Computed values

## (111) CaF2, ligand transfer F* + Si(CH3)4 → CH3* + SiF(CH3)3, which hands CH3 to a top Ca atom (originally bonded to 7 F), 1.52 nm² surface cell
HSE06-D3(BJ)//r2SCAN+rVV10 results
remark: r2SCAN+rVV10 missed its lab check on barriers; a lower path may exist
E(TS) − E(adsorbed state): 2.56 eV
transition state energy with respect to the separated reactants: 2.09 eV
reverse activation energy from the adsorbed products: 1.15 eV
overall energy barrier, desorption included (largest energy rise from any state to any later state): 2.56 eV

## hydroxylated α-cristobalite SiO2(101) with 4.9 single silanols per nm², reaction O-SiMe3* + NH3 → O-H* + SiMe3(NH2) (inhibitor's displacement; following O-H* + SiMe3(NMe2) → O-SiMe3* + HNMe2; the grafted Si is bonded to one O of the surface), 1.63 nm² surface cell
RPBE//r2SCAN+rVV10 results
remark: not checked against measurements; a higher saddle may lie on the way
barrier height referenced to the adsorbed state: 1.88 eV
ETS relative to separated reactants: 1.55 eV
reverse activation energy from the adsorbed products: 1.13 eV
overall activation energy, largest rise from any state to a later one, with desorption included: 1.88 eV

## Ge(110), with one H on each top Ge atom, etch step (*Ge)(*GeH)2GeH + HF(g) → (*Ge)(*GeH)GeHF + *GeH2 (HF breaking the Ge-Ge chain bond), 1.36 nm² cell
HSE06-D3(BJ)//r2SCAN+rVV10 with a ωB97M-V cluster correction results
remark: r2SCAN+rVV10 missed its lab check on barriers
E_act (adsorbed reactants → TS): 2.12 eV
TS energy relative to isolated reactants: 1.99 eV
reverse activation barrier: 1.46 eV

## Si(111) with one H bonded to every outermost Si atom, etch step (*Si)GeH2(OH) + HF(g) → *SiH + GeH2F(OH)(g) (HF breaking the last Ge-Si back bond), 1.15 nm² surface cell
RPBE//r2SCAN+rVV10 results
remark: r2SCAN+rVV10 missed its lab check on barriers
E(TS) − E(adsorbed state): 1.94 eV
transition state energy with respect to the separated reactants: 1.65 eV
reverse activation energy from the adsorbed products: 1.97 eV

## (100) HfF4, ligand transfer F* + Al(CH3)3 → CH3* + AlF(CH3)2, which hands CH3 to a top Hf atom (originally bonded to 6 F), 1.52 nm² surface cell
RPBE//r2SCAN+rVV10 results
remark: r2SCAN+rVV10 missed its lab check on barriers; a higher saddle may lie on the way
E(TS) − E(adsorbed state): 0.21 eV
transition state energy with respect to the separated reactants: 0.05 eV
reverse activation energy from the adsorbed products: 0.34 eV
overall energy barrier, desorption included (largest energy rise from any state to any later state): 0.61 eV

## Mo(110) with a terrace Cl density of 0.9 per nm², etch step *MoCl2 + *Cl → MoCl3(g) (the Mo is an adatom, and takes Cl from the terrace), 1.12 nm² surface cell
RPBE//r2SCAN+rVV10 results
remark: not checked against measurements; other bonds change too
Ea: 0.92 eV
reverse activation energy from the adsorbed products: 0.56 eV

## β-phase Si3N4(0001) with surface group densities of 6.0 nm⁻² (NH2) and 6.0 nm⁻² (NH), reaction N-H* + Ru(EtCp)2 → N-Ru(EtCp)* + EtCpH (first ligand exchange), 1.50 nm² surface cell
ωB97M-V//r2SCAN+rVV10 results
remark: r2SCAN+rVV10 missed its lab check on barriers
barrier height referenced to the adsorbed state: 3.40 eV
ETS relative to separated reactants: 2.61 eV
reverse activation energy from the adsorbed products: 0.84 eV
overall activation energy, largest rise from any state to a later one, with desorption included: 3.40 eV

## W(110) with 8.0 F per nm² on its terrace, etch step *WOF3 + *F → WOF4(g) (the W is an adatom, and takes F from the terrace), 1.13 nm² cell
r2SCAN+rVV10 results
remark: not checked against measurements
Ea: 0.90 eV
activation energy of the reverse reaction, measured from an intermediate: 0.06 eV
overall energy barrier, desorption included (largest energy rise from any state to any later state): 3.94 eV